Calculated properties

Compound; Case; Theory; Remark; Result
indium gallium oxide (amorphous, 1 In per 1 Ga); "O atom (bonded to 1 In and 2 Ga; 3.40 Å from the defect) at an O vacancy (charge +2; the missing O was bonded to 2 In and 1 Ga; nearest metals In at 2.2 Å, In at 2.4 Å, Ga at 2.8 Å, Ga at 3.1 Å and Ga at 3.4 Å)"; r2SCAN; "such values missed their lab check; a learned potential made the glass; includes a lasting rearrangement of the glass"; "¹⁷O quadrupolar coupling constant C_Q 3.86 MHz; quadrupolar asymmetry parameter ηQ 0.43"
amorphous phase of In-Ga-Zn-O with 2:1:3 cation stoichiometry; O atom (bonded to 1 In, 1 Ga and 1 Zn at 1.83 to 2.05 Å), defect-free, quenched sample 2; HSE06 on r²SCAN geometries; "such values missed their lab check; a learned potential made the glass; the sign means little, as η is near 1"; ¹⁷O quadrupolar coupling constant C_Q 4.59 MHz
amorphous phase of In-Ga-Zn-O with 1:3:2 cation stoichiometry; "O atom (bonded to 2 In and 2 Zn; 2.98 Å from the defect) at interstitial H (charge -1; as H on metal; nearest metals Zn at 1.7 Å, Zn at 2.1 Å, Ga at 2.5 Å, In at 3.2 Å and Zn at 3.4 Å)"; LAK on r²SCAN geometries; "such values missed their lab check; a learned potential made the glass; usually not the lowest form at this charge"; ¹⁷O quadrupolar coupling constant C_Q -2.29 MHz
amorphous phase of In-Ga-Zn-O with 10:1:1 cation stoichiometry; "O atom (bonded to 3 In; 3.83 Å from the defect) at an O vacancy holding two H (charge 0; as two H on metals; the missing O was bonded to 3 In; nearest metals In at 1.7 Å, In at 2.3 Å, In at 2.3 Å, In at 3.1 Å and In at 3.6 Å)"; LAK on r²SCAN geometries; "such values missed their lab check; a learned potential made the glass"; ¹⁷O quadrupolar coupling constant C_Q 4.12 MHz
amorphous InGaZnO4; "O atom (bonded to 3 In and 1 Ga; 3.10 Å from the defect) at an O vacancy holding two H (charge +2; as one H on metal and a hydroxyl; the missing O was bonded to 3 In and 1 Zn; nearest metals In at 2.0 Å, In at 2.3 Å, In at 2.4 Å, Zn at 2.4 Å and Zn at 3.0 Å)"; HSE06 on r²SCAN geometries; "such values missed their lab check; a learned potential made the glass"; ¹⁷O quadrupolar coupling constant C_Q -1.97 MHz
amorphous phase of In-Ga-Zn-O with 2:3:1 cation stoichiometry; "O atom (of a hydroxyl; neighbours In at 2.18 Å (which has 6 O), In at 2.35 Å (6 O), In at 2.36 Å (6 O); H at 0.974 Å; 0.97 Å from the defect) at interstitial H (charge +1; as a hydroxyl; nearest metals In at 2.7 Å, In at 2.8 Å, In at 2.9 Å, In at 2.9 Å and In at 3.0 Å)"; r2SCAN; "such values missed their lab check; a learned potential made the glass"; "¹⁷O quadrupolar coupling constant C_Q -5.91 MHz; quadrupolar asymmetry parameter ηQ 0.83"
gallium zinc oxide (amorphous, 1 Ga per 5 Zn); O atom (bonded to 4 Zn at 1.90 to 2.02 Å), defect-free, quenched sample 1; r²SCAN with semicore states; "such values missed their lab check; a learned potential made the glass"; ¹⁷O quadrupolar coupling constant C_Q 1.58 MHz
amorphous In-Ga-Zn oxide (In:Ga:Zn = 4:2:3); "O atom (bonded to 1 In, 1 Ga and 1 Zn; 3.99 Å from the defect) at interstitial H (charge +1; as a hydroxyl; nearest metals Zn at 2.5 Å, Zn at 2.5 Å, In at 2.5 Å, Ga at 2.8 Å and Ga at 2.8 Å)"; HSE06 on r²SCAN geometries; "such values missed their lab check; a learned potential made the glass"; ¹⁷O quadrupolar coupling constant C_Q 4.90 MHz
amorphous In-Ga-Zn oxide (In:Ga:Zn = 3:1:1); O atom (bonded to 2 In, 1 Ga and 1 Zn at 1.88 to 2.28 Å) (the higher in coupling of 2 such), defect-free, quenched sample 2; r2SCAN; "such values missed their lab check; a learned potential made the glass"; "¹⁷O quadrupolar coupling constant C_Q 2.93 MHz; quadrupolar asymmetry parameter ηQ 0.57"
amorphous In-Ga oxide (In:Ga = 2:1); "O atom (bonded to 3 In and 1 Ga; to 2 In and 1 Ga without the defect; 2.93 Å from the defect) at an O vacancy holding one H (charge -1; as H on metal; the missing O was bonded to 3 In and 1 Ga; nearest metals In at 1.7 Å, Ga at 2.2 Å, In at 2.2 Å, Ga at 2.5 Å and Ga at 3.5 Å)"; r2SCAN; "such values missed their lab check; a learned potential made the glass; metals trap two of the electrons, and in HSE06 such forms are almost never as stable as charge +1"; "¹⁷O quadrupolar coupling constant C_Q 3.97 MHz; quadrupolar asymmetry parameter ηQ 0.11"
amorphous phase of In-Ga-Zn-O with 2:1:2 cation stoichiometry; "O atom (bonded to 1 In, 1 Ga and 1 Zn; 3.31 Å from the defect) at an O vacancy holding one H (charge +1; as H on metal; the missing O was bonded to 1 In, 1 Ga and 2 Zn; nearest metals Zn at 2.0 Å, Zn at 2.0 Å, Ga at 2.2 Å, In at 2.9 Å and Zn at 3.1 Å)"; HSE06 on r²SCAN geometries; "such values missed their lab check; a learned potential made the glass; includes a lasting rearrangement of the glass; the sign means little, as η is near 1"; ¹⁷O quadrupolar coupling constant C_Q 4.37 MHz
indium gallium oxide (amorphous, 3 In per 1 Ga); "O atom (bonded to 3 In and 1 Ga; 2.75 Å from the defect) at an O vacancy holding one H (charge -1; as H on metal; the missing O was bonded to 3 In and 1 Ga; nearest metals Ga at 1.3 Å, In at 1.7 Å, In at 2.6 Å, In at 2.6 Å and In at 3.7 Å)"; LAK on r²SCAN geometries; "such values missed their lab check; a learned potential made the glass; metals trap two of the electrons, and in HSE06 such forms are almost never as stable as charge +1"; ¹⁷O quadrupolar coupling constant C_Q 3.18 MHz
amorphous In-Ga-Zn oxide (In:Ga:Zn = 3:1:2); "O atom (neighbours Zn at 1.98 Å (which has 5 O), In at 2.06 Å (5 O), In at 2.18 Å (5 O); 3.78 Å from the defect) at an O vacancy holding one H (charge -1; as H on metal; the missing O was bonded to 3 In; nearest metals In at 1.5 Å, In at 2.2 Å, Ga at 2.5 Å, In at 2.7 Å and In at 3.5 Å)"; r2SCAN; "such values missed their lab check; a learned potential made the glass; it may ionize in a larger cell; metals trap two of the electrons, and in HSE06 such forms are almost never as stable as charge +1; includes a lasting rearrangement of the glass"; "¹⁷O quadrupolar coupling constant C_Q 5.31 MHz; quadrupolar asymmetry parameter ηQ 0.50"
amorphous phase of In-Ga-Zn-O with 2:1:1 cation stoichiometry; "O atom (of a hydroxyl; neighbours In at 2.27 Å (which has 6 O), In at 2.27 Å (5 O), In at 2.40 Å (5 O); H at 0.987 Å; 0.99 Å from the defect) at an O vacancy holding two H (charge +2; as one H on metal and a hydroxyl; the missing O was bonded to 3 In; nearest metals In at 1.9 Å, In at 2.1 Å, In at 2.3 Å, In at 3.1 Å and Ga at 3.3 Å)"; HSE06 on r²SCAN geometries; "such values missed their lab check; a learned potential made the glass; the sign means little, as η is near 1"; "¹⁷O quadrupolar coupling constant C_Q -4.78 MHz; quadrupolar asymmetry parameter ηQ 0.94"
amorphous phase of In-Ga-Zn-O with 1:1:2 cation stoichiometry; "O atom (bonded to 2 In, 1 Ga and 1 Zn; 3.15 Å from the defect) at an O vacancy (charge +2; the missing O was bonded to 1 In, 1 Ga and 2 Zn; nearest metals Zn at 1.7 Å, In at 2.3 Å, Ga at 2.5 Å, Zn at 3.1 Å and Zn at 3.3 Å)"; r2SCAN; "such values missed their lab check; a learned potential made the glass; includes a lasting rearrangement of the glass; the sign means little, as η is near 1"; "¹⁷O quadrupolar coupling constant C_Q -4.11 MHz; quadrupolar asymmetry parameter ηQ 0.90"
amorphous In-Ga-Zn oxide (In:Ga:Zn = 1:1:4); O atom (bonded to 1 Ga and 3 Zn at 1.97 to 2.05 Å), defect-free, quenched sample 2; HSE06 on r²SCAN geometries; "such values missed their lab check; a learned potential made the glass"; ¹⁷O quadrupolar coupling constant C_Q -2.20 MHz
amorphous phase of In-Ga-Zn-O with 4:1:1 cation stoichiometry; "O atom (bonded to 2 In and 1 Zn; 3.55 Å from the defect) at interstitial H (charge -1; as H on metal; nearest metals In at 1.9 Å, In at 2.0 Å, Ga at 2.8 Å, In at 3.0 Å and In at 3.1 Å)"; r2SCAN; "such values missed their lab check; a learned potential made the glass; usually not the lowest form at this charge; the sign means little, as η is near 1"; "¹⁷O quadrupolar coupling constant C_Q 4.16 MHz; quadrupolar asymmetry parameter ηQ 0.92"
indium zinc oxide (amorphous, 1 In per 2 Zn); O atom (bonded to 3 In and 1 Zn at 2.11 to 2.18 Å), defect-free, quenched sample 1; HSE06 on r²SCAN geometries; "such values missed their lab check; a learned potential made the glass; the sign means little, as η is near 1"; ¹⁷O quadrupolar coupling constant C_Q 2.34 MHz
Ga2O3 in the amorphous state; "O atom (bonded to 3 Ga; 2.51 Å from the defect) at an O vacancy holding two H (charge 0; as two H on metals; the missing O was bonded to 3 Ga; nearest metals Ga at 1.6 Å, Ga at 1.8 Å, Ga at 2.7 Å, Ga at 2.8 Å and Ga at 3.4 Å)"; HSE06 on r²SCAN geometries; "such values missed their lab check; a learned potential made the glass"; ¹⁷O quadrupolar coupling constant C_Q 4.57 MHz
indium zinc oxide (amorphous, 1 In per 1 Zn); "O atom (bonded to 2 In and 1 Zn; 3.28 Å from the defect) at an O vacancy holding two H (charge +2; as one H on metal and a hydroxyl; the missing O was bonded to 3 In and 1 Zn; nearest metals Zn at 1.9 Å, In at 2.2 Å, In at 2.2 Å, In at 2.7 Å and Zn at 3.3 Å)"; r2SCAN; "such values missed their lab check; a learned potential made the glass; the structure isn't a minimum in HSE06"; "¹⁷O quadrupolar coupling constant C_Q 4.32 MHz; quadrupolar asymmetry parameter ηQ 0.47"